First-principles data

tetragonal Ag<sub>2</sub>Au<sub>2</sub>Ga (P4/mbm, No. 127) (-3% axial strain in the [110] direction) was studied in PBEsol (remark: doubtful: two programs disagree under PBEsol), where its reflectance at 589 nm equals 78.86 %, its extinction coefficient at 589 nm equals 3.901 and its refractive index at 193 nm equals 1.211. Within PBEsol, monoclinic BaO<sub>8</sub>P<sub>2</sub>Se (C2/m, No. 12) (remark: doubtful) is found to have a hole mass (harmonic mean over directions) of 2.522 m_e. monoclinic Al<sub>3</sub>CeIn<sub>5</sub>Pd<sub>2</sub> (Cm, No. 8) (+1.5% equibiaxial strain in (100)) was studied in HISS, where its calculated band gap equals 0.00 eV. TiMnIrRu (P-43m) was studied in r²SCAN, where its density of states within about 0.4 eV of the Fermi level equals 0.590 states/eV per atom, its spin polarisation near the Fermi level equals 70.57 %, its largest spin moment on one atom equals 3.943 μB and its energy relative to the F-43m order equals -0.360 meV/atom. LaTlSeTe (R3m) was studied in r²SCAN, where its elastic Debye temperature equals 168.2 K. rhombohedral Co<sub>2</sub>Fe<sub>2</sub>Mn<sub>3</sub> (R3m, No. 160) was studied in r²SCAN, where its volume equals 10.1 Å³/atom. Within HISS, orthorhombic GeLaMn (Pmmn, No. 59) (90° spiral spin structure) is found to have a net magnetic moment of 0.00 μB/atom. Within r²SCAN, monoclinic Ta<sub>5</sub>W<sub>2</sub> (C2/m, No. 12) is found to have a density of states within about 0.2 eV of the Fermi level of 0.877 states/eV per atom.